We ran PET-OMAD-S (machine-learned potential) on Na4Mg2Zn2SbAs3 in Fmm2 (remark: doubtful: the cell and its end members may not have kept one structure) and found that its ΔH_mix relative to Na2MgZnAs2 (P-4m2) and Na2MgZnSb2 (P-4m2) is 7.851 meV atom⁻¹.